At the PBEsol on HSE06 geometries level, the In-Li pair (In(Ga)–Li(Ga)) in GaN (gallium nitride) (charge 0, spin 1, about C1 symmetry, nucleus: Ga with 4 N at 1.93 to 1.95 Å, 3.32 Å from the atom with the most spin) shows a ⁶⁹Ga quadrupole coupling constant of 10.1 MHz and an integrated spin magnetization in the atom's Voronoi volume of 0.000 electrons.
According to r²SCAN+rVV10, polar orthorhombic ZrO2 (space group 29) with a cation-site Ti fraction of 12.5% (ε = -2% (biaxial), (001) film, Zr28Ti4O64 SQS supercell, uniform P reversal, oxygen moving across the cation planes via a Pbcm structure) (remark: not checked against measurements) has an energy barrier for polarization reversal of 85.2 meV per formula unit, an energy of the switched state referenced to the as-built state, dopants staying on the same sites of 0.0 meV per formula unit and a spontaneous polarization Ps (half the switched charge along c) of 64.7 μC cm⁻².
At the rev-vdW-DF2 level, SiH4(ads) on Si-terminated t-MoSi2(112) (F precoverage = 16.9 nm⁻²) (in-plane cell area 1.24 nm²) (remark: this method missed its lab check on clean surfaces; the surface itself rearranges; the layer has a lower arrangement that the search missed; may include a further rebuilding of the surface) shows an adsorption energy E_ads (negative = bound) of -0.23 eV and an adsorption energy relative to that on the clean surface (positive = destabilized) of -0.01 eV.
According to optB88-vdW//rev-vdW-DF2, CCO/Ir(100) (remark: the same calculation in rev-vdW-DF2 missed its lab check) has an E_form (ref. CH4(g), H2O(g), H2(g)) of 2.38 eV.
According to LAK on r²SCAN geometries, an O atom (bonded to 2 In, 1 Ga and 1 Zn; to 1 In, 1 Ga and 1 Zn without the defect; 3.23 Å from the defect) at an O vacancy (charge 0; the missing O was bonded to 2 In and 1 Ga; nearest metals Ga at 1.4 Å, In at 2.0 Å, In at 2.0 Å, Ga at 3.1 Å and Zn at 3.1 Å) in low-density a-InGaZnO4 (ρ = 4.75 g/cm³) (remark: such values missed their lab check; a learned potential made the glass) has a ¹⁷O QCC (C_Q) of 3.51 MHz.
At the HSE06 on r²SCAN geometries level, a Zn atom (bonded to 4 O; 2.43 Å from the defect) at interstitial H (charge -1; as a hydroxyl; nearest metals Zn at 2.4 Å, In at 2.5 Å, Zn at 2.7 Å, In at 2.9 Å and In at 3.0 Å) in amorphous In-Ga-Zn-O (In:Ga:Zn = 2:1:2) (remark: such values missed their lab check; a learned potential made the glass; it may ionize in a larger cell; metals trap two of the electrons, and in HSE06 such forms are almost never as stable as charge +1) shows a zinc-67 quadrupolar coupling C_Q of -28.1 MHz.
At the ωB97M-V/SMD//B3LYP-D4 level, the intermediate in the aqueous cleavage of the Si-O bond of Si(OSiH3)2(O⁻)-OSiH3 (a cluster model of SiO2 in an alkali) by OH⁻ (3 further explicit waters, etchant at 1 mol/L, associative path; at this point: adduct) (remark: continuum solvation is poor at so high a charge) shows a WBI(Si–O_leaving) of 0.46, an IAO partial charge of the central Si of 1.80 e and an intrinsic atomic orbital (IAO) charge of the departing oxygen of -1.01 e.
According to r²SCAN+rVV10, the reaction Ge-Se + HCl → Ge-Cl + H-Se of one molecule with one Ge-Se bond in GeSe2 (amorphous) (transition structure for scission of a representative 2.38 Å bond in a 80° Ge–Se–Ge bridge, target Ge bound to 4 Se, departing Se to 2 Ge) (remark: a learned potential made the glass; the highest of 2 saddles) has an imaginary-mode wavenumber with the rest of the host held rigid of 254 cm-1, a separation between the Ge under attack and the departing Se of 2.50 Å, a Ge–Cl distance (attacked atom to the molecule's Cl) of 2.57 Å, a r(Cl_mol···H_transferred) of 2.04 Å and a Se···H distance (leaving atom to transferred atom) of 1.54 Å.
According to r²SCAN+rVV10, the etch step (*Si)(*SiH)2SiH + F2(g) → (*Si)(*SiH)2SiF + HF(g) (F2 replacing H) on Si(110), with one H on each top Si atom (1.25 nm² cell) has a post-reaction outward dipole of the simulation cell minus that of the pre-reaction surface (any gas-phase product excluded) of -0.10 e Å.
According to optB88-vdW//rev-vdW-DF2, Al(CH3)3 on Al-terminated Al3Ta(110) with 8.6 preadsorbed CH3 per nm² (in-plane cell area 1.4 nm²) (remark: the same calculation in rev-vdW-DF2 missed its lab check on clean surfaces; an adsorbed state may be short-lived; it may split as it lands; the layer has a lower arrangement that the search missed; it binds differently on the clean surface) has an adsorption energy relative to that on the clean surface (positive = destabilized) of 0.48 eV.
At the rev-vdW-DF2 level, the reaction HfHCp(NH)* → HfH(NH)* + (Cp)* on Hf/N-terminated HfN(100) (remark: this method missed its lab check; the saddle has no imaginary mode on a rigid slab; a much lower path may exist; DFT didn't follow the whole path) shows a transition-state energy relative to the adsorbed reactant of 1.68 eV.
According to rev-vdW-DF2, SiH3 adsorbed on the Si-terminated (111) face of C54-type TiSi2 after preadsorption of 15.4 F atoms per nm² (in-plane cell area 1.36 nm²) (remark: this method missed its lab check on clean surfaces; the surface itself rearranges; the layer rearranges into a lower form than its reference; the layer has a lower arrangement that the search missed; may include a further rebuilding of the surface) has an E_f (vs. SiH4(g), H2(g)) of 0.60 eV and an adsorption energy relative to that on the clean surface (positive = destabilized) of 1.00 eV.
According to RPBE, H2 adsorbed on bare Pd(111) (coverage 0.95 per nm², reacted: split into 2 × H (on Pd), 1 H-H bond opened) (remark: the same calculation in r2SCAN+rVV10 missed its lab check; other products may be lower) has an energy change on reactive adsorption of the gas-phase molecule (negative if exothermic) of -0.87 eV.
According to r²SCAN ΔSCF on r²SCAN+rVV10 geometries, a C atom (in C4H10Al; bonded to 2 H, C and Al; one of 2 alike) of reacted AlEt3 (split into C4H10Al (on Cu and O) and C2H5O (with O from the slab, with no bond to the surface)) on bare Cu2O(111) (coverage 0.81 per nm²) (remark: not checked against measurements; another termination may be more stable; the surface is metastable, as it has a lower form; other products may be lower) has a C 1s BE shift from C bound to 2 H, C and Al in gas-phase TEAl of -0.31 eV, a C 1s ΔBE (initial state) relative to C bonded to Al, C and 2 H in gaseous AlEt3 of 1.08 eV and a final-state (screening) contribution to the C 1s core-level shift relative to C bonded to 2 H, C and Al in gaseous AlEt3 of -1.39 eV.
At the PBEsol at r²SCAN's lattice level, the N-Te pair (N(P)–Te(P)) in GaP (gallium phosphide) (Cs geometry, charge q = +1) shows an average distance between the defect N and its 4 neighbouring Ga atoms in a supercell of 64 lattice sites sampled at a single k-point of 2.052 Å.
At the r²SCAN+rVV10 on r²SCAN geometries level, mode I cleavage on (111) in TiC (titanium carbide) in #225 (complementary C- and Ti-terminated surfaces, initial interplanar distance 1.25 Å at the cleavage plane) (remark: not checked against measurements; r2SCAN probably overstates the clean faces' magnetism; the clean faces are a reconstruction, which may need heat to form) shows a relaxed work of separation W_sep in the 1×1 surface cell (both surfaces combined) of 10.84 J m⁻².